clean silicon (100) surface with p(2×2) dimer buckling, band of the Si-Si stretch of Si bonded to three C and Si (mixed with the motion of the slab's own bonds; one mode per cell) at the reacting site after the step SiMe3Cl → SiMe3* + Cl*, 1.2 nm² supercell
functional: DFT (PBEsol)
remark: the product may have lower forms
harmonic vibrational wavenumber ν̃: 445 1/cm

α-quartz silica [P3221], complex formed by a carbon atom occupying a silicon lattice site and a hafnium atom occupying a silicon lattice site (CSi–HfSi), charge +1, C1 symmetry, local vibrational mode: the highest of 2, mainly a stretch of O-C
functional: RPBE at r²SCAN's lattice
remark: its lab check passed, but had no case like this
ω_harm: 1539 1/cm